Relaxed structures from a DFT study of the fcc Ir(111) / FeB-type TiSi(010) junction

They can include metastable forms and reference structures, such as a clean host or a free molecule. Learned potentials proposed many of the starting structures, and made any amorphous part.

The stack (74 Ir, 43 Si and 43 Ti atoms), relaxed in r2SCAN under constraints:
160
Lattice="8.1778 0 0 1.1346 11.8254 0 0 0 36" pbc="T T F"
Ir 2.733 1.581 6.5
Ir 5.459 1.581 6.5
Ir 8.185 1.581 6.5
Ir 1.325 3.946 6.5
Ir 4.051 3.946 6.5
Ir 6.776 3.946 6.5
Ir 2.642 6.311 6.5
Ir 5.368 6.311 6.5
Ir 8.094 6.311 6.5
Ir 1.233 8.676 6.5
Ir 3.959 8.676 6.5
Ir 6.685 8.676 6.5
Ir 2.55 11.041 6.5
Ir 5.276 11.041 6.5
Ir 8.002 11.041 6.5
Ir 1.378 0.792 8.716
Ir 4.104 0.792 8.716
Ir 6.83 0.792 8.716
Ir 2.695 3.157 8.716
Ir 5.421 3.157 8.716
Ir 8.147 3.157 8.716
Ir 1.287 5.522 8.716
Ir 4.013 5.522 8.716
Ir 6.738 5.522 8.716
Ir 2.604 7.887 8.716
Ir 5.33 7.887 8.716
Ir 8.056 7.887 8.716
Ir 1.195 10.252 8.716
Ir 3.921 10.252 8.716
Ir 6.647 10.252 8.716
Ir 0.017 0.009 10.907
Ir 2.751 0.012 10.892
Ir 1.333 2.376 10.904
Ir 4.077 2.371 10.898
Ir 6.796 2.373 10.904
Ir 2.652 4.735 10.913
Ir 5.402 4.735 10.917
Ir 8.111 4.747 10.916
Ir 1.243 7.097 10.905
Ir 3.987 7.091 10.905
Ir 6.699 7.101 10.925
Ir 2.554 9.456 10.908
Ir 5.297 9.458 10.916
Ir 7.997 9.459 10.895
Ir 6.609 11.818 10.894
Ir 2.726 1.6 13.092
Ir 5.463 1.563 13.101
Ir 8.158 1.585 13.128
Ir 1.321 3.955 13.133
Ir 4.064 3.961 13.105
Ir 6.758 3.95 13.142
Ir 2.65 6.308 13.099
Ir 3.941 8.636 13.104
Ir 1.181 8.678 13.093
Ir 2.546 11.048 13.07
Ir 7.972 11.026 13.103
Ir 5.26 11.052 13.106
Ir 5.337 6.294 13.169
Ir 8.066 6.324 13.173
Ir 6.663 8.638 13.194
Ir 1.38 0.864 15.314
Ir 5.492 3.086 15.323
Ir 2.714 3.217 15.301
Ir 1.311 5.512 15.291
Ir 2.499 7.944 15.285
Ir 3.885 10.205 15.285
Ir 1.134 10.251 15.256
Ir 4.098 0.858 15.372
Ir 6.767 5.461 15.438
Ir 6.606 10.23 15.387
Ir 6.792 0.709 15.455
Ir 5.156 7.795 15.486
Ir 8.218 3.192 15.554
Ir 7.914 7.879 15.8
Si 3.106 6.184 16.738
Si 2.498 11.092 17.041
Si 4.12 3.965 17.061
Ti 5.035 11.263 17.307
Si 8.103 1.224 17.36
Si 6.595 3.781 17.372
Si 6.197 8.834 17.436
Si 1.316 7.705 17.496
Ti 2.319 2.093 17.586
Ti 8.661 5.262 17.64
Ti 5.493 6.224 17.593
Ti 3.619 8.791 17.64
Ti 8.252 10.299 17.61
Ti 5.557 1.489 17.698
Si 1.992 4.024 19.316
Si 3.766 1.047 19.41
Ti 7.924 2.673 19.408
Si 6.872 5.139 19.445
Ti 2.786 6.584 19.411
Ti 7.685 7.589 19.395
Si 1.729 9.098 19.375
Si 6.943 0.175 19.451
Ti 4.647 3.586 19.492
Si 5.066 7.909 19.479
Ti 2.612 11.527 19.452
Ti 6.003 10.434 19.606
Ti 2.3 2.243 21.222
Si 3.214 4.787 21.215
Ti 0.523 5.162 21.238
Si 1.323 7.609 21.23
Ti 3.603 9.083 21.232
Ti 8.481 10.143 21.247
Si 0.113 0.881 21.253
Ti 5.569 1.247 21.291
Si 6.452 3.657 21.264
Ti 5.391 6.153 21.285
Si 6.355 8.677 21.306
Si 4.44 11.525 21.284
Si 6.963 0.068 23.08
Si 3.747 1.195 23.08
Ti 7.91 2.615 23.078
Ti 4.607 3.621 23.057
Si 1.898 4.002 23.063
Si 6.879 5.127 23.08
Ti 2.818 6.546 23.053
Ti 7.715 7.543 23.091
Si 4.982 7.939 23.085
Si 1.786 9.071 23.063
Ti 5.936 10.487 23.079
Ti 2.623 11.501 23.067
Si 0.121 0.841 24.898
Ti 5.577 1.227 24.898
Ti 2.282 2.237 24.898
Si 6.423 3.649 24.898
Si 3.225 4.783 24.898
Ti 0.503 5.169 24.898
Ti 5.386 6.179 24.898
Si 1.349 7.591 24.898
Si 6.329 8.724 24.898
Ti 3.607 9.111 24.898
Ti 8.49 10.121 24.898
Si 4.454 11.533 24.898
Si 6.958 0.06 26.72
Si 3.761 1.194 26.72
Ti 7.902 2.606 26.72
Ti 4.607 3.616 26.72
Si 1.885 4.002 26.72
Si 6.865 5.135 26.72
Ti 2.829 6.547 26.72
Ti 7.711 7.558 26.72
Si 4.989 7.944 26.72
Si 1.791 9.077 26.72
Ti 5.933 10.489 26.72
Ti 2.638 11.499 26.72
Si 0.121 0.841 28.542
Ti 5.577 1.227 28.542
Ti 2.282 2.237 28.542
Si 6.423 3.649 28.542
Si 3.225 4.783 28.542
Ti 0.503 5.169 28.542
Ti 5.386 6.179 28.542
Si 1.349 7.591 28.542
Si 6.329 8.724 28.542
Ti 3.607 9.111 28.542
Ti 8.49 10.121 28.542
Si 4.454 11.533 28.542

One of the parted halves (75 Ir atoms), relaxed in r2SCAN with the first 30 atoms held:
75
Lattice="8.1778 0 0 1.1346 11.8254 0 0 0 36" pbc="T T F"
Ir 2.733 1.581 6.5
Ir 5.459 1.581 6.5
Ir 8.185 1.581 6.5
Ir 1.325 3.946 6.5
Ir 4.051 3.946 6.5
Ir 6.776 3.946 6.5
Ir 2.642 6.311 6.5
Ir 5.368 6.311 6.5
Ir 8.094 6.311 6.5
Ir 1.233 8.676 6.5
Ir 3.959 8.676 6.5
Ir 6.685 8.676 6.5
Ir 2.55 11.041 6.5
Ir 5.276 11.041 6.5
Ir 8.002 11.041 6.5
Ir 1.378 0.792 8.716
Ir 4.104 0.792 8.716
Ir 6.83 0.792 8.716
Ir 2.695 3.157 8.716
Ir 5.421 3.157 8.716
Ir 8.147 3.157 8.716
Ir 1.287 5.522 8.716
Ir 4.013 5.522 8.716
Ir 6.738 5.522 8.716
Ir 2.604 7.887 8.716
Ir 5.33 7.887 8.716
Ir 8.056 7.887 8.716
Ir 1.195 10.252 8.716
Ir 3.921 10.252 8.716
Ir 6.647 10.252 8.716
Ir 0.022 0.002 10.919
Ir 2.748 0.002 10.919
Ir 5.474 0.001 10.919
Ir 1.34 2.366 10.919
Ir 4.066 2.366 10.919
Ir 6.792 2.366 10.919
Ir 2.657 4.731 10.919
Ir 5.382 4.731 10.919
Ir 8.108 4.731 10.919
Ir 1.248 7.096 10.918
Ir 3.974 7.096 10.919
Ir 6.7 7.097 10.919
Ir 2.565 9.462 10.919
Ir 5.291 9.462 10.918
Ir 8.017 9.462 10.918
Ir 2.711 1.575 13.133
Ir 5.437 1.576 13.133
Ir 8.163 1.576 13.133
Ir 1.302 3.941 13.133
Ir 4.028 3.94 13.132
Ir 6.754 3.941 13.132
Ir 2.618 6.306 13.132
Ir 5.345 6.306 13.132
Ir 8.07 6.306 13.131
Ir 1.21 8.672 13.131
Ir 3.936 8.671 13.131
Ir 6.662 8.671 13.131
Ir 2.529 11.036 13.132
Ir 5.254 11.036 13.132
Ir 7.98 11.036 13.131
Ir 1.355 0.784 15.298
Ir 4.081 0.783 15.298
Ir 6.808 0.784 15.297
Ir 2.672 3.15 15.297
Ir 5.397 3.15 15.298
Ir 8.123 3.15 15.298
Ir 1.261 5.516 15.297
Ir 3.987 5.515 15.296
Ir 6.714 5.516 15.297
Ir 2.58 7.88 15.296
Ir 5.305 7.88 15.296
Ir 8.032 7.88 15.296
Ir 1.17 10.245 15.296
Ir 3.898 10.244 15.296
Ir 6.624 10.245 15.296

One of the parted halves (42 Si and 42 Ti atoms), relaxed in r2SCAN with the first 36 atoms held:
84
Lattice="8.1778 0 0 1.1346 11.8254 0 0 0 36" pbc="T T F"
Ti 3.51 0.008 25
Si 7.652 1.42 25
Si 4.454 2.554 25
Ti 1.732 2.94 25
Ti 6.614 3.95 25
Si 2.578 5.362 25
Si 7.558 6.495 25
Ti 4.836 6.882 25
Ti 1.541 7.892 25
Si 5.682 9.304 25
Si 2.484 10.437 25
Ti 7.94 10.823 25
Ti 0.953 0.377 26.822
Ti 5.836 1.387 26.822
Si 3.113 1.773 26.822
Si 8.093 2.906 26.822
Ti 4.057 4.318 26.822
Ti 0.762 5.328 26.822
Si 6.217 5.715 26.822
Si 3.02 6.848 26.822
Ti 7.161 8.26 26.822
Ti 3.866 9.27 26.822
Si 1.144 9.657 26.822
Si 6.124 10.79 26.822
Ti 3.51 0.008 28.644
Si 7.652 1.42 28.644
Si 4.454 2.554 28.644
Ti 1.732 2.94 28.644
Ti 6.614 3.95 28.644
Si 2.578 5.362 28.644
Si 7.558 6.495 28.644
Ti 4.836 6.882 28.644
Ti 1.541 7.892 28.644
Si 5.682 9.304 28.644
Si 2.484 10.437 28.644
Ti 7.94 10.823 28.644
Si 7.733 1.581 17.62
Si 4.313 2.439 17.616
Si 2.66 5.523 17.62
Si 7.418 6.381 17.617
Si 5.762 9.466 17.62
Si 2.343 10.323 17.617
Ti 1.752 3.013 17.884
Ti 6.545 3.912 17.878
Ti 4.857 6.955 17.883
Ti 1.471 7.853 17.88
Ti 7.959 10.898 17.882
Ti 4.574 11.795 17.881
Ti 0.962 0.399 19.489
Ti 5.815 1.376 19.489
Ti 4.066 4.341 19.489
Ti 0.742 5.318 19.489
Ti 7.17 8.282 19.489
Ti 3.845 9.26 19.487
Si 3.125 1.789 19.563
Si 8.081 2.895 19.561
Si 6.229 5.73 19.562
Si 3.008 6.837 19.562
Si 1.154 9.672 19.562
Si 6.112 10.778 19.562
Ti 3.516 0.012 21.365
Si 7.645 1.413 21.355
Si 4.46 2.563 21.357
Ti 1.729 2.934 21.366
Ti 6.619 3.954 21.366
Si 2.572 5.355 21.356
Si 7.564 6.504 21.356
Ti 4.833 6.875 21.366
Ti 1.546 7.895 21.365
Si 5.675 9.296 21.355
Si 2.49 10.446 21.356
Ti 7.937 10.817 21.366
Ti 0.963 0.385 23.173
Ti 5.83 1.376 23.174
Si 3.123 1.78 23.181
Si 8.089 2.896 23.181
Ti 4.067 4.328 23.173
Ti 0.756 5.317 23.173
Si 6.227 5.722 23.181
Si 3.015 6.838 23.181
Ti 7.171 8.269 23.173
Ti 3.86 9.259 23.173
Si 1.153 9.663 23.181
Si 6.119 10.78 23.181
